First-principles data

Q: What does hybrid DFT (HSE06) give for Ga₃SiY₆Zn₂ in I4mm?
A: The E_form is -0.6 eV per atom.

Task: estimate the OFR2 result for Pt₃Rh in P6₃/mmc (remark: doubtful: it includes the strain energy of another functional's geometry).
Answer: E_form 0.1 eV per atom